Calculations on a neutral Al vacancy in RuCoAl2 in Fm-3m (32-atom cell) with PBEsol yield a near-Fermi-level density of states (DOS, window half-width ≈ 0.4 eV) of 0.859 states/eV per atom.

Calculations on a sheet of trigonal PtSeTe in No. 156 (1 layer) with rev-vdW-DF2 yield a work function φ of 5.1 eV.

With rev-vdW-DF2, we obtain for a $\mathrm{Lu_{Zr}}$ center in trigonal S$_{3}$SeTiZr in No. 156 (1 in 4) a theoretical highest occupied to lowest unoccupied eigenvalue gap of 0.000 eV.

Calculations on NbWAl6 in P4/mmm with LDA yield a near-Fermi-level density of states (DOS, window half-width ≈ 0.4 eV) of 0.437 states/eV per atom.

With r2SCAN, we obtain for orthorhombic AsIn$_{3}$PSb in No. 36 (remark: doubtful: it includes the strain energy of another functional's geometry) a heat of formation of -0.1 eV per atom.

With optB86b-vdW, we obtain for the (110) surface of Au2AgSn in Cmcm (10.2 Å film) (remark: doubtful: it includes the strain energy of another functional's geometry) a surface energy per unit area of 0.9 J/m².

With PBEsol, we obtain for a $\mathrm{P_{Si}}$ center (site 1 of 3) in monoclinic Ge$_{6}$Si$_{3}$Sn in No. 8 (1 in 9) a lattice parameter a of 13.27 angstrom, a unit-cell parameter b of 4.049 angstrom, a c of 9.828 angstrom, an average nearest-neighbor distance at the 4-coordinate dopant site of 2.387 angstrom and a relative variation of the volume per atom of 0.090 %.

Calculations on a $\mathrm{Pb_{Ca}}$ center in B1 calcium selenide (1 in 16) with vdW-DF-cx yield a theoretical widest DOS gap near the Fermi level E$_{F}$ of 2.186 eV and a theoretical highest occupied to lowest unoccupied eigenvalue gap of 2.186 eV. In experiments on undoped CaSe (NaCl type, Fm-3m), the band gap is 3.85 eV (single crystal, 2 K, indirect, X conduction band to Gamma valence band).